First-principles data

OH/H-terminated Ge(100)-(2×1) (one of each per dimer, all OH on the same side of the dimer row), F atom (in F5W; bonded to W; accepting an H bond from O; one of 4 alike) of the adsorbed product of the step O-H* + WF6 → O-WF5* + HF, coverage 0.78 per nm² by r2SCAN on r2SCAN+rVV10 geometries (remark: the product may have lower forms; less sure, as electrons probably drifted into a level that the hole pulls down) → Q_Bader of F (final state, incl. core-hole charge) 0.04 e, core-hole-induced increase in the adsorbate's Bader electron count (overestimates CT) 0.37